monoclinic Ca2Ge3O8 [#12]
functional: rigid-ion Morse (force field)
Hill-averaged shear modulus GH: 58.37 GPa
isotropic Young's modulus in the Voigt–Reuss–Hill (VRH) scheme: 154.9 GPa
Poisson's ratio (Hill): 0.327
polycrystalline P-wave velocity: 7.021 km/s
transverse sound velocity vt of the polycrystalline aggregate: 3.562 km/s
ΘD (elastic): 521.7 K

orthorhombic ZrSi2CGe2 [#44]
functional: PET-MAD-S 1.6 (machine-learned potential)
Hill-averaged shear modulus GH: 34.33 GPa
isotropic Young's modulus in the Voigt–Reuss–Hill (VRH) scheme: 92.03 GPa
Poisson's ratio (Hill): 0.341
polycrystalline P-wave velocity: 5.627 km/s
transverse sound velocity vt of the polycrystalline aggregate: 2.767 km/s
ΘD (elastic): 347.9 K

AgCuZnSiSe4 [I-4]
functional: PBEsol
Hill-averaged shear modulus GH: 23.15 GPa
isotropic Young's modulus in the Voigt–Reuss–Hill (VRH) scheme: 62.32 GPa
C11: 86.71 GPa
C12: 56.34 GPa
C13: 58.20 GPa

tetragonal Cs2Mg2PSb [#99]
functional: PET-MAD-S 1.6 (machine-learned potential)
Hill-averaged shear modulus GH: 16.25 GPa
isotropic Young's modulus in the Voigt–Reuss–Hill (VRH) scheme: 38.62 GPa
C11: 52.90 GPa
C12: 3.78 GPa
C13: 12.81 GPa
C33: 26.52 GPa

tetragonal Cd8SeTe7 [#111]
functional: Stillinger-Weber (force field)
Hill-averaged shear modulus GH: 20.93 GPa
isotropic Young's modulus in the Voigt–Reuss–Hill (VRH) scheme: 54.16 GPa
C11: 65.77 GPa
C12: 32.87 GPa
C13: 32.90 GPa
C33: 65.72 GPa

Ba2TiPdO6 [Fm-3m]
functional: PET-OMat-S+D3(BJ) (machine-learned potential)
Hill-averaged shear modulus GH: 88.94 GPa
isotropic Young's modulus in the Voigt–Reuss–Hill (VRH) scheme: 222.6 GPa
C11: 254.2 GPa
C12: 96.78 GPa
C44: 96.49 GPa
Poisson's ratio (Hill): 0.251

orthorhombic TiNbAl [#44]
functional: MACE-MPA-0 (machine-learned potential)
Hill-averaged shear modulus GH: 56.40 GPa
isotropic Young's modulus in the Voigt–Reuss–Hill (VRH) scheme: 149.6 GPa
Poisson's ratio (Hill): 0.326
polycrystalline P-wave velocity: 6.322 km/s
transverse sound velocity vt of the polycrystalline aggregate: 3.213 km/s
ΘD (elastic): 417.0 K

rhombohedral K2HfI6 [#148]
functional: PET-OMat-S+D3(BJ) (machine-learned potential)
Hill-averaged shear modulus GH: 3.37 GPa
isotropic Young's modulus in the Voigt–Reuss–Hill (VRH) scheme: 9.29 GPa
C11: 20.21 GPa
C12: 11.75 GPa
C13: 7.51 GPa
C33: 21.41 GPa